{"formula": "ScCu2Ga", "sg": "P4/mmm", "xc": "HSE12", "remark": "without LO-TO splitting", "highest-frequency Γ mode without LO–TO splitting [cm-1]": 231}
{"formula": "cubic Sn₂Cu", "sg": "Fm3̄m", "xc": "PET-OMat-S (machine-learned potential)", "heat of formation [eV/atom]": 0.00}